Simulation summary

Within PBEsol, Y₃AsTe₂ (P3̄m1) is found to have an incompressibility of 72 GPa.

Within MACE-MPA-0 (machine-learned potential), Al4TiGeO10 (Amm2) is found to have an incompressibility of 187 GPa.

Within PBEsol, IrNi2Ge4 (R-3m) is found to have an incompressibility of 147 GPa.

AuGaSnS₄ (I4̄) was studied in PET-OMAD-S (machine-learned potential), where its incompressibility equals 36 GPa.

Within PBEsol, ScYN₂ (P4/nmm) is found to have an incompressibility of 183 GPa.

Within PBEsol, CaAgAsO₄ (I4̄) is found to have an incompressibility of 51 GPa.

VNb₆In (Pm3̄) was studied in SevenNet-0 (machine-learned potential), where its incompressibility equals 150 GPa.

MgIr₃ (Imm2) was studied in PBEsol, where its incompressibility equals 273 GPa.

Within PET-OMAD-S (machine-learned potential), CuInSSe (Cc) is found to have an incompressibility of 65 GPa.

Nb2TaVC4 (R-3m) was studied in MACE-MPA-0 (machine-learned potential), where its incompressibility equals 325 GPa.

CsRbCdZnF6 (F-43m) was studied in PBEsol, where its incompressibility equals 70 GPa.

Within PET-OMat-S (machine-learned potential), In₃GaAsBi₃ (R3m) is found to have an incompressibility of 33 GPa.

Within MACE-MPA-0 (machine-learned potential), MoAg₂Cu (I4/mmm) is found to have an incompressibility of 131 GPa.

Within PBEsol, TiMo2 (Fmmm) is found to have an incompressibility of 213 GPa.

TlTeS (P1) was studied in rev-vdW-DF2, where its incompressibility equals 19 GPa.

ordered Mg₀.₈Zn₀.₂O (Immm) was studied in PET-OMat-S (machine-learned potential), where its incompressibility equals 153 GPa.